## Sn3SiO8 (R-3), +2.4% biaxial strain in the (0001) plane
vdW-DF2 results
remark: doubtful
m$_h$* (harmonic average over directions): 2.311 m₀